{"formula": "Cd3Se2Te", "sg": "P3m1", "xc": "LDA", "computed gap between the highest occupied and lowest unoccupied levels [eV]": 0.000}
{"formula": "Cd₂MnS₃", "sg": "P3m1, trigonal", "case": "In dopant on a Cd site (In_Cd) (site 2 of 2), 5.56% In", "xc": "HSE06", "remark": "not the ground state; doubtful: the step to a band edge, which was taken from another method's bands, may not hold here", "computed gap between the highest occupied and lowest unoccupied levels [eV]": 0.000}
{"formula": "ordered Li₃Sb₀.₅As₀.₅", "sg": "R3̄m, rhombohedral", "case": "neutral As-site vacancy (V_As), 32-atom cell", "xc": "HSE06", "computed gap between the highest occupied and lowest unoccupied levels [eV]": 0.000, "highest spin magnetic moment among all atomic sites [μB]": 0.021}
{"formula": "ordered In₀.₂₅Ga₀.₇₅Se₀.₇₅S₀.₂₅", "sg": "P3m1, trigonal", "case": "Cd dopant on a Ga site (Cd_Ga) (site 1 of 3), 8.33% Cd", "xc": "vdW-DF-C09", "computed gap between the highest occupied and lowest unoccupied levels [eV]": 0.000}
{"formula": "ordered Ge₀.₃₇₅Si₀.₆₂₅", "sg": "P3m1, trigonal", "case": "neutral Si-site vacancy (V_Si) (site 5 of 5), 32-atom cell", "xc": "LDA", "computed gap between the highest occupied and lowest unoccupied levels [eV]": 0.000}
{"formula": "t-tellurium", "xc": "PBEsol+D3(BJ)", "computed gap between the highest occupied and lowest unoccupied levels [eV]": 0.043}
{"formula": "ordered Ta₁.₅Nb₀.₅O₅", "sg": "Amm2, orthorhombic", "case": "N dopant on an O site (N_O) (site 3 of 6), 1 in 20", "xc": "PBE0", "computed gap between the highest occupied and lowest unoccupied levels [eV]": 3.084, "M_tot per cell [μB]": 1, "highest spin magnetic moment among all atomic sites [μB]": 0.593}
{"formula": "orthorhombic lanthanum tantalate", "case": "Ru dopant on a Ta site (Ru_Ta), 1 in 4", "xc": "r2SCAN", "computed gap between the highest occupied and lowest unoccupied levels [eV]": 1.408}